Simulation summary

K2CaCdSb2 (space group P-4m2) (+1.2% uniaxial deformation along [100]) was studied in PET-MAD-S 1.6 (machine-learned potential), where its volume equals 34.9 Å³ per atom.

Li2GaAlSe2S2 (space group C2) was studied in hybrid DFT (HSE06), where its volume equals 21.2 Å³ per atom.